Simulation summary

Calculations on N_O + H near the interface of amorphous Al2O3 on amorphous InGaZnO4 (0.2 Å deep in a-InGaZnO4, measured from interface 1) with r2SCAN (remark: one site in one model; the glass itself may hold the carrier; the passivant doesn't stay bonded at the defect; includes a wider rearrangement of the stack; an unsure charge correction; its depth differs with its charge; the same calculation in HSE06 missed its lab check) yield a transition level above valence band of amorphous InGaZnO4 (+6/+5) of 0.97 eV.
With HSE06, we obtain for nitrogen substituting for oxygen near the interface of amorphous SiO2 on amorphous InGaZnO4, model 2 (3.5 Å deep in a-InGaZnO4, measured from interface 1) (remark: one site in one model; one charge is only metastable; the defect moves or rebonds away from this site; includes a wider rearrangement of the stack; an unsure charge correction; this method missed its lab check) a transition level above valence band of amorphous InGaZnO4 (+6/+5) of -1.66 eV.
With r2SCAN, we obtain for silicon on the hafnium site near the interface of a-HfO2 on a-InGaZnO4 (2.6 Å deep in a-HfO2, measured from interface 1) (remark: one site in one model; a metastable level in HSE06; includes a wider rearrangement of the stack; involves a charge at which the stack's own anions bond to each other; the same calculation in HSE06 missed its lab check) a transition level above valence band of amorphous InGaZnO4 (+2/+1) of 1.24 eV.